{"compound": "K3ScU2O9", "space_group": "P-3m1", "method": "r²SCAN shifted to the HSE06 gap", "refractive index at long wavelengths": 2.04, "electronic permittivity": 4.15, "refractive index at 589 nm": 2.10, "birefringence at long wavelengths": 0.013, "birefringence at 589 nm": 0.016, "Abbe number": 22}
{"compound": "C8H4O6U", "space_group": "C2/c", "method": "r²SCAN+rVV10 shifted to the HSE06 gap", "refractive index at long wavelengths": 1.85, "electronic permittivity": 3.41, "refractive index at 589 nm": 1.90, "birefringence at long wavelengths": 0.315, "birefringence at 589 nm": 0.364, "Abbe number": 20}
{"compound": "NaLi2CuF6", "space_group": "R3", "method": "r²SCAN shifted to the HSE06 gap", "refractive index at long wavelengths": 1.53, "electronic permittivity": 2.35, "refractive index at 589 nm": 1.57, "birefringence at long wavelengths": 0.004, "birefringence at 589 nm": 0.004, "Abbe number": 22}
{"compound": "Cs6Dy21S34Cl", "space_group": "C2/m", "method": "r²SCAN+rVV10 shifted to the HSE06 gap", "refractive index at long wavelengths": 2.27, "electronic permittivity": 5.13, "refractive index at 589 nm": 2.39, "birefringence at long wavelengths": 0.009, "birefringence at 589 nm": 0.012, "Abbe number": 12}